Simulation summary

| compound | case | method | remark | result |
|---|---|---|---|---|
| pristine (10-10) face of AlN | ordered monolayer of the carboxylic acid C7HF5O2 (R-COOH → RCOO* + H*, R = pentafluorophenyl, H* on a surface anion), 3.24 molecules per nm², 2 per cell | r2SCAN+rVV10 on rev-vdW-DF2 geometries | not checked against measurements | SAM formation energy per molecule vs the unfunctionalized surface and gas-phase precursor (negative if exothermic) -5.31 eV |
| bare (101)-oriented anatase TiO2 substrate | ordered monolayer of the thiol C11H25NS (R-SH → RS* + H*, R = 11-aminoundecyl, H* on a surface anion), 3.45 molecules per nm², 2 per cell | rev-vdW-DF2 | not checked against measurements; protons moved, so the layer isn't quite the equation's product | SAM formation energy per molecule vs the unfunctionalized surface and gas-phase precursor (negative if exothermic) -1.67 eV; grafting energy per unit area from the vapour onto the ungrafted surface (negative = favourable) -5.7 eV/nm² |
| bare ZrN(100) | ordered monolayer of the carboxylic acid C11H5F17O2 (R-COOH → RCOO* + ½ H2, R = 1H,1H,2H,2H-perfluorodecyl), 3.82 molecules per nm², 2 per cell | optB88-vdW on rev-vdW-DF2 geometries | not checked against measurements | SAM formation energy per molecule vs the unfunctionalized surface and gas-phase precursor (negative if exothermic) -4.21 eV |
| (111) face of bare platinum | ordered monolayer of the thiol C11H25NS (R-SH → RS* + ½ H2, R = 11-aminoundecyl), 3.75 molecules per nm², 1 per cell | optB88-vdW on rev-vdW-DF2 geometries | not checked against measurements | SAM formation energy per molecule vs the unfunctionalized surface and gas-phase precursor (negative if exothermic) -2.87 eV |
| (111) face of bare iridium | ordered monolayer of the alcohol C8H18O (R-OH → RO* + ½ H2, R = octyl), 3.93 molecules per nm², 1 per cell | rev-vdW-DF2 | not checked against measurements; a thicker slab probably binds a little more strongly | SAM formation energy per molecule vs the unfunctionalized surface and gas-phase precursor (negative if exothermic) -0.64 eV; grafting energy per unit area from the vapour onto the ungrafted surface (negative = favourable) -2.5 eV/nm² |
| bare tetragonal SrTiO3(001), SrO-ended | ordered monolayer of the phosphonic acid C4H11O3P (R-PO(OH)2 → RPO3H* + H*, R = butyl, H* on a surface anion), 3.3 molecules per nm², 1 per cell | optB88-vdW on rev-vdW-DF2 geometries | not checked against measurements; protons moved, so the layer isn't quite the equation's product | SAM formation energy per molecule vs the unfunctionalized surface and gas-phase precursor (negative if exothermic) -3.44 eV |
| (111) face of bare nickel | ordered monolayer of the alkyne C14H26 (R-C≡CH → RCC* + ½ H2, R = dodecyl), 5.5 molecules per nm², 2 per cell | r2SCAN+rVV10 on rev-vdW-DF2 geometries | not checked against measurements | SAM formation energy per molecule vs the unfunctionalized surface and gas-phase precursor (negative if exothermic) -2.91 eV; substrate work function before coating 5.02 eV |
| bare α-Al2O3(1-102) slab | ordered monolayer of the thiol C10H5F17S (R-SH → RS* + H*, R = 1H,1H,2H,2H-perfluorodecyl, H* on a surface anion), 3.08 molecules per nm², 3 per cell | rev-vdW-DF2 | not checked against measurements | SAM formation energy per molecule vs the unfunctionalized surface and gas-phase precursor (negative if exothermic) -2.01 eV; grafting energy per unit area from the vapour onto the ungrafted surface (negative = favourable) -6.2 eV/nm² |
| (110) face of bare tantalum | ordered monolayer of the phosphonic acid C8H19O3P (R-PO(OH)2 → RPO3* + H2, R = octyl), 4.35 molecules per nm², 1 per cell | BEEF-vdW on rev-vdW-DF2 geometries | not checked against measurements | SAM formation energy per molecule vs the unfunctionalized surface and gas-phase precursor (negative if exothermic) -4.09 eV; substrate work function before coating 5.01 eV |
| unpassivated (010) face of β-Ga2O3 | ordered monolayer of the carboxylic acid C13H26O2 (R-COOH → RCOO* + H*, R = dodecyl, H* on a surface anion), 2.91 molecules per nm², 2 per cell | optB88-vdW on rev-vdW-DF2 geometries | not checked against measurements; the uncoated surface has a lower, rebuilt form | SAM formation energy per molecule vs the unfunctionalized surface and gas-phase precursor (negative if exothermic) -3.91 eV |
| pristine (110) face of NiAl | ordered monolayer of the sulfonic acid C12H26O3S (R-SO3H → RSO3* + ½ H2, R = dodecyl), 3.46 molecules per nm², 2 per cell | r2SCAN+rVV10 on rev-vdW-DF2 geometries | not checked against measurements | SAM formation energy per molecule vs the unfunctionalized surface and gas-phase precursor (negative if exothermic) -2.76 eV; substrate work function before coating 4.87 eV |
| clean rutile SnO2(110) slab | ordered monolayer of the sulfonic acid C8H18O3S (R-SO3H → RSO3* + H*, R = octyl, H* on a surface anion), 4.66 molecules per nm², 2 per cell | optB88-vdW on rev-vdW-DF2 geometries | not checked against measurements; sensitive to the slab's thickness; not every molecule is bonded to the surface | SAM formation energy per molecule vs the unfunctionalized surface and gas-phase precursor (negative if exothermic) -3.05 eV |
| bare WC(0001), ending in W | ordered monolayer of the amine C18H39N (R-NH2 → RNH2*, R = octadecyl), 5.47 molecules per nm², 2 per cell | r2SCAN+rVV10 on rev-vdW-DF2 geometries | not checked against measurements | SAM formation energy per molecule vs the unfunctionalized surface and gas-phase precursor (negative if exothermic) -2.53 eV; substrate work function before coating 5.15 eV |
| pristine (110) face of RuAl | ordered monolayer of the sulfonic acid C8H18O3S (R-SO3H → RSO3* + ½ H2, R = octyl), 3.99 molecules per nm², 1 per cell | rev-vdW-DF2 | not checked against measurements; r2SCAN+rVV10's magnetism here may be an artefact | SAM formation energy per molecule vs the unfunctionalized surface and gas-phase precursor (negative if exothermic) -2.22 eV; grafting energy per unit area from the vapour onto the ungrafted surface (negative = favourable) -8.8 eV/nm²; substrate work function before coating 4.96 eV |
| bare monoclinic ZrO2(-111) substrate | ordered monolayer of the thiol C12H23F3S (R-SH → RS* + H*, R = 12,12,12-trifluorododecyl, H* on a surface anion), 4.51 molecules per nm², 2 per cell | r2SCAN+rVV10 on rev-vdW-DF2 geometries | not checked against measurements; protons moved, so the layer isn't quite the equation's product | SAM formation energy per molecule vs the unfunctionalized surface and gas-phase precursor (negative if exothermic) -2.02 eV |
| bare wurtzite ZnO(10-10) | ordered monolayer of the carboxylic acid C9H18O2 (R-COOH → RCOO* + H*, R = octyl, H* on a surface anion), 3.98 molecules per nm², 2 per cell | rev-vdW-DF2 | not checked against measurements | SAM formation energy per molecule vs the unfunctionalized surface and gas-phase precursor (negative if exothermic) -2.63 eV; grafting energy per unit area from the vapour onto the ungrafted surface (negative = favourable) -10.4 eV/nm² |
| bare monoclinic HfO2(001) | ordered monolayer of the phosphonic acid C11H23O3P (R-PO(OH)2 → RPO3H* + H*, R = undec-10-enyl, H* on a surface anion), 3.79 molecules per nm², 1 per cell | BEEF-vdW on rev-vdW-DF2 geometries | not checked against measurements; the surface may rebuild to a lower form; includes a rearrangement of the surface | SAM formation energy per molecule vs the unfunctionalized surface and gas-phase precursor (negative if exothermic) -3.19 eV |
| bare CoSi2(111), ending in a Si-Co-Si trilayer | ordered monolayer of the amine C4H11N (R-NH2 → RNH2*, R = butyl), 3.28 molecules per nm², 2 per cell | r2SCAN+rVV10 on rev-vdW-DF2 geometries | not checked against measurements; not every molecule is bonded to the surface | SAM formation energy per molecule vs the unfunctionalized surface and gas-phase precursor (negative if exothermic) -1.26 eV |
| (111) face of bare silver | ordered monolayer of the phosphonic acid C11H23O3P (R-PO(OH)2 → RPO3H* + ½ H2, R = undec-10-enyl), 4.63 molecules per nm², 1 per cell | optB88-vdW on rev-vdW-DF2 geometries | not checked against measurements | SAM formation energy per molecule vs the unfunctionalized surface and gas-phase precursor (negative if exothermic) -2.38 eV |
| (0001) face of bare rhenium | ordered monolayer of the thiol C18H38S (R-SH → RS* + ½ H2, R = octadecyl), 5.08 molecules per nm², 1 per cell | rev-vdW-DF2 | not checked against measurements | SAM formation energy per molecule vs the unfunctionalized surface and gas-phase precursor (negative if exothermic) -3.29 eV; grafting energy per unit area from the vapour onto the ungrafted surface (negative = favourable) -16.7 eV/nm²; substrate work function before coating 5.24 eV |
| (100) face of bare copper | ordered monolayer of the amine C10H6F17N (R-NH2 → RNH2*, R = 1H,1H,2H,2H-perfluorodecyl), 3.16 molecules per nm², 1 per cell | BEEF-vdW on rev-vdW-DF2 geometries | not checked against measurements | SAM formation energy per molecule vs the unfunctionalized surface and gas-phase precursor (negative if exothermic) -1.24 eV; substrate work function before coating 4.73 eV |
| pristine (100) face of MgO | ordered monolayer of C6H6O (R-OH → RO* + H*, R = phenyl, H* on a surface anion), 3.79 molecules per nm², 2 per cell | r2SCAN+rVV10 on rev-vdW-DF2 geometries | not checked against measurements; protons moved, so the layer isn't quite the equation's product | SAM formation energy per molecule vs the unfunctionalized surface and gas-phase precursor (negative if exothermic) -1.28 eV |
| (0001) face of bare ruthenium | ordered monolayer of the carboxylic acid C12H22O2 (R-COOH → RCOO* + ½ H2, R = undec-10-enyl), 5.29 molecules per nm², 1 per cell | r2SCAN+rVV10 on rev-vdW-DF2 geometries | not checked against measurements | SAM formation energy per molecule vs the unfunctionalized surface and gas-phase precursor (negative if exothermic) -2.23 eV; substrate work function before coating 5.16 eV |
| (111) face of bare aluminum | ordered monolayer of the carboxylic acid C12H22O2 (R-COOH → RCOO* + ½ H2, R = undec-10-enyl), 3.63 molecules per nm², 1 per cell | r2SCAN+rVV10 on rev-vdW-DF2 geometries | not checked against measurements; a thicker slab binds a little more weakly | SAM formation energy per molecule vs the unfunctionalized surface and gas-phase precursor (negative if exothermic) -2.59 eV |